DFT results

## wurtzite aluminum nitride, Pt_Al, charge -1, spin 1, about Cs symmetry, nucleus: N with 3 Al at 1.84 to 1.85 Å and 1 Pt at 2.17 Å, 2.17 Å from the atom with the most spin
HSE06 results
smallest-magnitude principal value of the ¹⁴N hyperfine tensor: 6.74 MHz
nitrogen-14 hyperfine interaction tensor eigenvalue with the middle absolute value: 7.76 MHz
¹⁴N HFC tensor principal value of greatest magnitude: 19.6 MHz
part of the ¹⁴N hyperfine constant a_iso due to core-electron spin polarization: -4.25 MHz